Computed values

r2SCAN on HSE06 geometries gives titanium on the hafnium site (Ti_{Hf}) in ordered Hf₀.₅Zr₀.₅O₂ (No. 7) (polar orthorhombic phase, Hf and Zr in alternate (001) planes, charge -1, spin 1/2, about C1 symmetry, nucleus: Ti with 7 O at 2.03 to 2.42 Å, part of the defect and with the most spin) a net spin on the atom (in its Voronoi cell) of 0.886 electrons.

DD-PBE0 on HSE06 geometries predicts that carbon on the silicon site (C_{Si}) in low quartz (silicon dioxide) (charge -1, spin 1/2, about C1 symmetry, nucleus: Si with 4 O at 1.60 to 1.63 Å, 2.9 Å from the atom with the most spin) (remark: this charge is never the stable one) has a net spin on the atom (in its Voronoi cell) of 0.019 electrons.

PBEsol on HSE06 geometries gives nitrogen on the oxygen site (N_{O}) in zircon-type hafnium orthosilicate (charge 0, spin 1/2, about Cs symmetry, nucleus: Si with 3 O at 1.62 Å and 1 N at 1.71 Å, 1.71 Å from the atom with the most spin) a net spin on the atom (in its Voronoi cell) of 0.013 electrons.

DFT-HSE06 gives N on As's site next to a vacancy of As in zinc-blende GaAs (F-43m) (charge 0, spin 1/2, about C1 symmetry, nucleus: Ga with 1 N at 2.04 Å and 3 As at 2.49 to 2.50 Å, 3.41 Å from the atom with the most spin) (remark: this charge is never the stable one) a net spin on the atom (in its Voronoi cell) of 0.015 electrons, a net s spin on the atom (in its PAW sphere) of 0.006 electrons, a net p spin on the atom (in its PAW sphere) of 0.009 electrons and a net d spin on the atom (in its PAW sphere) of 0.002 electrons.

DD-PBE0 on HSE06 geometries predicts that titanium on the hafnium site (Ti_{Hf}) in monoclinic hafnia (No. 14) (charge -2, spin 1, about C1 symmetry, nucleus: Hf with 7 O at 1.97 to 2.29 Å, 3.92 Å from the atom with the most spin) has a net spin on the atom (in its Voronoi cell) of 0.009 electrons.

DFT-HSE06 gives zinc on the silicon site (Zn_{Si}) in 4H-silicon carbide (No. 186) (4H polytype, charge 0, spin 1, on the hexagonal site of Si, about Cs symmetry, nucleus: Si with 4 C at 1.87 to 1.90 Å, 1.87 Å from the atom with the most spin) a net spin on the atom (in its Voronoi cell) of 0.009 electrons, a net s spin on the atom (in its PAW sphere) of -0.002 electrons, a net p spin on the atom (in its PAW sphere) of -0.002 electrons and a net d spin on the atom (in its PAW sphere) of 0.009 electrons.

DFT-HSE06 gives the antimony–carbon complex (Sb_{Si}–Cᵢ) in silicon (charge 0, spin 1/2, about Cs symmetry, nucleus: Si with 3 Si at 2.35 to 2.37 Å and 1 Sb at 2.66 Å, 5.86 Å from the atom with the most spin) a net spin on the atom (in its Voronoi cell) of 0.095 electrons, a net s spin on the atom (in its PAW sphere) of 0.011 electrons and a net p spin on the atom (in its PAW sphere) of 0.034 electrons.

DFT-HSE06 gives C on Si's site next to interstitial H in β-Si3N4 (P63/m) (charge 0, spin 1/2, about Cs symmetry, nucleus: Si with 4 N at 1.72 to 1.77 Å, 2.79 Å from the atom with the most spin, mean of 2 alike) (remark: this charge is never the stable one) a net spin on the atom (in its Voronoi cell) of 0.012 electrons, a net p spin on the atom (in its PAW sphere) of 0.002 electrons and a net d spin on the atom (in its PAW sphere) of 0.004 electrons.